First-principles data

According to r2SCAN, Pt$_{4}$ZnAl$_{3}$ in I4/mmm has an electronic density of states at the Fermi level N(E$_{F}$) of 0.30 per eV per atom.

At the r2SCAN level, Fe$_{6}$AlSi$_{5}$ in Immm shows an electronic density of states at the Fermi level N(E$_{F}$) of 0.13 per eV per atom.

At the r2SCAN level, RbPtWO$_{6}$ in Imma shows an electronic density of states at the Fermi level N(E$_{F}$) of 0.29 per eV per atom.

At the r2SCAN level, Zr3NiIrAuAl3 in P-6 shows an electronic density of states at the Fermi level N(E$_{F}$) of 0.25 per eV per atom.

According to r2SCAN, La$_{2}$Pt$_{6}$InB in R-3m has an electronic density of states at the Fermi level N(E$_{F}$) of 0.21 per eV per atom.

At the r2SCAN level, Cu2SnP in Pmmn shows an electronic density of states at the Fermi level N(E$_{F}$) of 0.42 per eV per atom.

According to r2SCAN+rVV10, Sn$_{3}$AsSe$_{2}$ in I4/mmm has an electronic density of states at the Fermi level N(E$_{F}$) of 0.30 per eV per atom.

At the r2SCAN level, ScPd$_{14}$Te in P4/mmm shows an electronic density of states at the Fermi level N(E$_{F}$) of 0.89 per eV per atom.